DFT results

Ruddlesden–Popper (RP) compound Sr4Ti3O10, (001) film clamped to the lattice of SrMoO3, space group Aea2, the ideal Ruddlesden-Popper cell's axes a ≤ b, single domain at 0 K and fixed strain | PBEsol (remark: the same calculation in r2SCAN+rVV10 missed its lab check; the cell is polar, so this may be a frozen ferroelectric's response) | permittivity between fields of ±1 MV/cm (normal to the film) 31.8 | polarization induced by 1 MV/cm (normal to the film) 2.73 μC/cm² | energy density stored at 1 MV/cm (normal to the film) 1.36 J/cm³
TiHCpCl2 adsorbed on Al-terminated γ-TiAl(110) | rev-vdW-DF2 | shortest bond from adsorbate Ti to surface Ti 2.96 Å | shortest bond from adsorbate Ti to surface Al 3.01 Å | shortest bond from adsorbate Cl to surface Al 2.28 Å | shortest bond from adsorbate H to surface Al 1.91 Å | shortest bond from adsorbate H to surface Ti 1.91 Å | longest Ti-C bond length within the adsorbate 2.44 Å
cubic CaF2 [Fm-3m, #225], B_{i} defect, with the pure elements as reservoirs | HSE06 (remark: a lower state may be missing; not checked against measurements) | formation energy with Fermi level at valence band top (charge -3) 31.79 eV
amorphous Si3N4 with 4.3 NH2 and 4.3 NH per nm², reaction [C2F3O2]* + HfCp(NMe2)3 → NMe2* + [C2F3O2]Hf(C5H5)(NMe2)2 (HfCp(NMe2)3 = (cyclopentadienyl)tris(dimethylamido)hafnium) at a full inhibitor layer of CF3COOH (bound by CF3COOH + NH2* → C2O2F3* + NH3; 3.4 per nm²), less one molecule per cell,, 1.16 nm² cell, gas at 10 Pa | transition-state theory on HSE06-D3(BJ)//r2SCAN+rVV10 (remark: not checked against measurements; a higher saddle may lie on the way; an unconfirmed saddle; its edge-sharing tetrahedra may be unusually reactive; one patch of a glass that a learned potential made; the slab has a lower form; with estimated vibrations) | log10 of the rate constant of the reaction from the adsorbed state in s⁻¹ (250 °C) -24.9
Ga(NEt2)3 adsorbed on α-cristobalite SiO2(101) with 4.9 single silanols per nm², coverage 0.61 per nm², intact | r2SCAN+rVV10 (remark: at best metastable, as a reacted form is lower in r2SCAN+rVV10) | net Bader charge on the adsorbate 0.18 e | vacuum level shift on adsorption -1.16 eV
intrinsic (111) fault in a sphalerite-structure Ga0.5In0.5Sb random alloy, without segregation | HSE06 on r2SCAN geometries (remark: the same calculation in r2SCAN missed its lab check) | fault energy 35.3 mJ/m²
hydroxylated α-Al2O3(0001) surface with 15.3 bridging OH groups per nm², Al atom (bonded to 3 C, and to O of the surface) of intact adsorbed AlMe3, coverage 0.73 per nm² | HSE06 ΔSCF on r2SCAN+rVV10 geometries (remark: its lab check passed, but had no case like this) | core-level Al 2p3/2 binding-energy shift (relative to the substrate's own line) -0.62 eV
bare molybdenum(110), MoCl5 adsorbed on a full inhibitor layer of HCOOH (bound by HCOOH → CHO2* + ½ H2; 7.2 per nm²), 1.54 nm² cell | transition-state theory on rev-vdW-DF2//r2SCAN+rVV10 (remark: not checked against measurements; each molecule is taken to wait as the bound ion; the adsorbed precursor is ionized, so this holds only at about one per cell; with estimated vibrations) | Arrhenius activation energy of molecular desorption (400 °C) 1.25 eV | log10 of the rate constant of molecular desorption in s⁻¹ (250 °C) 4.7 | log10 of the rate constant of molecular desorption in s⁻¹ (400 °C) 7.5 | log10 of the rate constant of molecular desorption in s⁻¹ (550 °C) 9.2
Cl occupying the oxygen site in amorphous 2:1:1 In-Ga-Zn oxide, at an O site originally bonded to Ga at 1.84 Å, Zn at 1.86 Å, In at 2.14 Å | HSE06 (remark: a learned potential made the glass; not checked against measurements; one site in one model; includes a lasting rearrangement of the glass) | transition level below conduction band (+1/-1) -0.78 eV
gaseous W(N2)⁺, sextet, cation of: (dinitrogen)tungsten | ωB97X-D3(BJ) | W-N distance (center to ligand) 2.074 Å
cubic Ta [Im-3m, #229], N_{i} defect, 108-site supercell | r2SCAN | highest principal value of the elastic dipole tensor 14.4 eV
clean Si(001)-(2×1) with a top layer of Sb, neutral Al atom on Si's site, 2.36 nm² cell | HSE06-D3(BJ)//r2SCAN+rVV10 (remark: r2SCAN+rVV10 missed its lab check; its electronic state is in doubt) | segregation energy from the ninth atomic layer to the second atomic layer (negative if favourable) -0.55 eV | segregation energy from the ninth atomic layer to the third atomic layer (between the dimer rows) (negative if favourable) -0.33 eV | segregation energy from the ninth atomic layer to the fourth atomic layer (between the dimer rows) (negative if favourable) -0.18 eV | segregation energy from the ninth atomic layer to the fourth atomic layer (under a dimer row) (negative if favourable) 0.07 eV | segregation energy from the ninth atomic layer to the sixth atomic layer (negative if favourable) -0.03 eV
gaseous BF3(AsH3) | PBE0-D3(BJ) | B-F distance (centre to ligand) 1.315 Å | B-As distance (centre to ligand) 3.145 Å | intrinsic atomic orbital charge on the central B 1.02 e | Bader charge on the central B 2.48 e
orthorhombic PtSi [Pnma, #62], Si_{i} defect | RPBE + defect scattering theory (remark: not checked against measurements; the crystal distorts easily, so it may depend on the cell; a host atom left its site as it relaxed) | residual resistivity in the dilute limit (averaged over directions) 49.1 μΩ cm per at.%
reaction 3 Al(CH3CH(CH2)CH3)3(g) + 1/3 [CuCl]3(g) → CuAl2(s) + Al(CH3CH(CH2)CH3)2Cl(g) + 7 CH3C(CH2)CH3(g) + 7/2 H2(g) | ωB97M(2) with measured sublimation enthalpies and rev-vdW-DF2's formation energy of the solid (remark: the same calculation in ωB97M-V missed its lab check) | reaction enthalpy at 298 K 3.19 eV
bare cobalt(0001), tetrakis(dimethylamido)hafnium adsorbed on a full inhibitor layer of butanethiol (bound by BuSH → C4H9S* + ½ H2; 6.1 per nm²), less one molecule per cell,, 1.47 nm² cell, gas at 10 Pa | transition-state theory on r2SCAN+rVV10 (remark: not checked against measurements; with estimated vibrations) | log10 of the equilibrium fractional coverage by the intact molecule, ignoring reactions (250 °C) -10.1